gas-phase dissociative ionization e⁻ + SiH3(Me-amd) → SiH3⁺ + Me-amd + 2 e⁻, Me-amd: N,N'-dimethylacetamidinato / PBE0-D3(BJ)//ωB97X-D3(BJ) (remark: not checked against measurements) / thermochemical threshold at 0 K 11.94 eV
AlMe2Cl adsorbed on Ge(100)-(2×1), with one OH and one H on each dimer, and every OH on the same side of the row, adsorbed without dissociation, 0.78/nm² / r2SCAN+rVV10 / net Bader charge of the adsorbate 0.03 e / adsorbate-induced shift of the vacuum level 0.47 eV
O penetration into Rh(110), 1.6 O atoms per nm², from the lowest-energy adsorption site to the lowest-energy subsurface site at depth ≤ 2.15 Å / RPBE on rescaled rev-vdW-DF2 geometries / overall energy barrier without zero-point correction 3.75 eV
gaseous BCl(NH2)2, name: diaminochloroborane / PBE0-D3(BJ)//ωB97X-D3(BJ) / vertical IE 9.59 eV
gallium nitride (GaN), Mg at an interstitial site, 1E20 defects/cc, defect charge +2, free-carrier scattering off / PBEsol (partly with r2SCAN force constants) + T-matrix and Boltzmann transport (remark: the same calculation in r2SCAN missed its lab check on dopants that give free carriers; the defect's scattering is probably a little low) / in-plane (⊥ c) lattice thermal conductivity at room temperature 117 W/mK / lattice contribution to the thermal conductivity in the c direction at room temperature 111 W/mK
amorphous phase of In-Ga-Zn-O with 1:1:2 cation stoichiometry, Ga atom (bonded to 5 O at 1.85 to 2.01 Å), defect-free, melt-quenched sample 1 / r2SCAN (remark: such values missed their lab check; a learned potential made the glass) / C_Q (e²qQ/h) of ⁷¹Ga -11.8 MHz / η (EFG) 0.82
clean (110) surface of molybdenum, reaction Mo(NMe2)4 → C8H23MoN4* + H* (by C-H scission; Mo(NMe2)4 = tetrakis(dimethylamido)molybdenum) at a full inhibitor layer of (dimethylamino)trimethylsilane (bound by SiMe3(NMe2) → SiC5H14N* + ½ H2; 2.0 per nm²), surface cell area 1.54 nm² / r2SCAN+rVV10 / net Bader charge of the reacting Mo atom at the TS 0.15 e / net Bader charge of the reacting C atom at the TS 0.33 e / net Bader charge of the reacting H atom at the TS -0.30 e
interstitial N2 in low-density a-InGaZnO4 (5.24 g/cm³), site: beside a void, species at charge 0: N2 molecule, metal bonds: none for one N and In at 2.61 Å for the other, Fermi level: CBM, reference: N2 gas / r2SCAN (remark: a learned potential made the glass; not checked against measurements; without dispersion; one site in one model) / formation energy of the defect in the 0 charge state -0.03 eV
the aqueous oxidation of the Ge-H bond of Ge(GeH3)F2-H (a cluster model of germanium) by HO2⁻, 3 further explicit waters, etchant at 1 mol/L, multistep oxidation / ωB97M-V/C-PCM//B3LYP-D4 (remark: this method missed its lab check) / ΔG of the reactant complex vs. separated reactants (25 °C) 5.8 kJ/mol / Gibbs energy of the addition intermediate at 25 °C measured from the isolated reactants -40.7 kJ/mol / Gibbs free energy of the product complex relative to the separated reactants at 25 °C -442.5 kJ/mol
amorphous Ga-Zn oxide (Ga:Zn = 1:2), Ga atom (with a share of the trapped electrons; neighbours O at 1.89, 1.91 and 1.96 Å; nearest metal Zn at 2.38 Å; 5.68 Å from the defect) at interstitial H (charge -1; as a hydroxyl; nearest metals Zn at 2.4 Å, Ga at 2.5 Å, Zn at 2.5 Å, Zn at 2.5 Å and Ga at 3.0 Å) / HSE06 on r2SCAN geometries (remark: such values missed their lab check; a learned potential made the glass; metals trap two of the electrons, and in HSE06 such forms are almost never as stable as charge +1) / C_Q (e²qQ/h) of ⁷¹Ga -20.4 MHz / η (EFG) 0.40
hydrogenated amorphous silicon carbon nitride (SiCN:H) with 39 at.% H (model composition Si36N22C28H54), reaction Si-H + HCl → Si-Cl + H2 of one molecule with one Si-H bond, at one 1.5 Å bond picked for a low transition state, with the attacked Si bonded to 1 H, 2 N and 1 C, and the leaving H to 1 Si, with the molecule beside it, before it reacts / r2SCAN+rVV10 (remark: the glass is a bond-switching model) / partial charge of the attacked silicon from Bader analysis 2.94 e / leaving H Bader charge -0.64 e / partial charge (Bader) on the molecule's Cl -0.45 e / net Bader charge on the transferring H 0.34 e
fcc Ir(111) – a-TaN – fcc Ir(111) junction, a-TaN melt-quenched and about 5 Å thick, the lowest in energy of 3 small samples, listed from the bottom up, close-packed rows parallel, the two leads twinned / r2SCAN (remark: a learned potential made the glass) / lower iridium net Bader charge per unit area -5.8 e/nm² / net Bader charge of the TaN normalised by interface area 11.5 e/nm² / top Ir net Bader charge per unit interface area -5.6 e/nm²
Cl⁻ + AlOCl dissociation channel of isolated AlOCl2⁻ / ωB97M-V//ωB97X-D3(BJ) (remark: not checked against measurements) / dissociation energy (T = 0 K) 3.28 eV
monoclinic ZrO2 in P2_1/c, Zr-site Sb, lowest-energy structure taken separately for each charge / DD-r2SCAN (remark: not checked against measurements) / relaxation volume in charge state +1 with the Fermi level at the valence band maximum -0.6 Å³ / relaxation volume in charge state +1 with the Fermi level at the conduction band minimum -0.3 Å³ / formation energy shift per percent of tensile biaxial (001) strain, q = +1, at EF = EV 139 meV/% / dE^f/dε under [100] uniaxial tension, charge state +1, EF = EV 41 meV/%
O_i point defect near the interface of a-HfO2 on a-In3GaZn2O8, 0.4 Å into the amorphous In3GaZn2O8 from interface 1, bonded to 1 Hf + 1 O + 2 Zn at charge 0, bonded to 2 In + 2 Zn at charge -2 / r2SCAN (remark: one site in one model; not converged with the cell's size; the same calculation in HSE06 missed its lab check) / effective U for charge state -1 -0.52 eV
Cu3Sn intermetallic in P6_3/mmc / r2SCAN / a-axis length 5.5167 Å / length of lattice vector c 4.2626 Å